Calculated properties

IrCo (space group R3m) by SevenNet-l3i5 (machine-learned potential) (remark: not the ground state) => bulk elastic modulus 286 GPa
Co3Ir5Ru4 (space group P3m1) by SevenNet-l3i5 (machine-learned potential) => bulk elastic modulus 295 GPa
AlCrIn2O6 (space group R3) by r²SCAN => bulk elastic modulus 195 GPa
NiV5 (space group Cmmm) by PET-OMat-S (machine-learned potential) => bulk elastic modulus 180 GPa
L12 Au3Pt by MACE-MPA-0 (machine-learned potential) => bulk elastic modulus 159 GPa
Ga2Cs2As2O (space group C2/m) by GGA-PBEsol => bulk elastic modulus 30 GPa
ordered Mg0.5Zn0.5Se (space group Cm) by GGA-PBEsol => bulk elastic modulus 56 GPa
Ag3NiHf2 (space group P4mm) by PET-OMat-S (machine-learned potential) => bulk elastic modulus 127 GPa
Pd2CaSiP (space group I4mm) by PET-OMAD-S (machine-learned potential) => bulk elastic modulus 116 GPa
Ti2FeLiO6 (space group R3) by GGA-PBEsol (remark: not the ground state) => bulk elastic modulus 156 GPa
AuRhAg2 (space group Cmmm) by PET-OMat-S (machine-learned potential) => bulk elastic modulus 123 GPa
Ni7Pt4Fe5 (space group Pmmm) by r²SCAN => bulk elastic modulus 210 GPa
Mn2SrBaF12 (space group R-3m) by SevenNet-l3i5 (machine-learned potential) => bulk elastic modulus 52 GPa
Zr2Ru3NiGe3 (space group Amm2) by GGA-PBEsol => bulk elastic modulus 197 GPa
Pd3PtMg2 (space group Cmmm) by GGA-PBEsol => bulk elastic modulus 143 GPa
ordered In2S1.5Se1.5 (space group C2) by PET-MAD-S 1.6 (machine-learned potential) => bulk elastic modulus 71 GPa
InPtSr (space group P-62m) by GGA-PBEsol => bulk elastic modulus 73 GPa
NiFe3Mn (space group R3m) by MEAM (force field) => bulk elastic modulus 168 GPa
Sn6AuCo (space group R-3) by PET-OMat-S (machine-learned potential) => bulk elastic modulus 56 GPa
Pt6Co5W (space group Cmmm) by GGA-PBEsol => bulk elastic modulus 262 GPa
Ti6RhNi5 (space group C2/m) by MACE-MPA-0 (machine-learned potential) => bulk elastic modulus 139 GPa
AuCs2H5 (space group I4mm) by SevenNet-l3i5 (machine-learned potential) => bulk elastic modulus 10 GPa
Pt4PdNi5 (space group P4/mmm) by GGA-PBEsol => bulk elastic modulus 242 GPa
Au3Pt5Ti (space group Imm2) by SevenNet-0 (machine-learned potential) => bulk elastic modulus 207 GPa
ZrHfK2O6 (space group Cm) by r²SCAN => bulk elastic modulus 110 GPa
PdTiHf5Sb (space group Pmm2) by GGA-PBEsol => bulk elastic modulus 128 GPa
Pd6Sc3In2Y (space group Immm) by r²SCAN => bulk elastic modulus 120 GPa
digallium pentatelluride (space group I4/m) by PET-OMat-S (machine-learned potential) => bulk elastic modulus 15 GPa
Al4NiRh2 (space group R-3m) by GGA-PBEsol => bulk elastic modulus 164 GPa
Ag12Sn2BiSb (space group I4/mmm) by PET-OMAD-S (machine-learned potential) => bulk elastic modulus 91 GPa
Cs2SiH6 (space group P-3m1) by GGA-PBEsol => bulk elastic modulus 17 GPa
LaYO4 (space group Cm) by MACE-MPA-0 (machine-learned potential) => bulk elastic modulus 137 GPa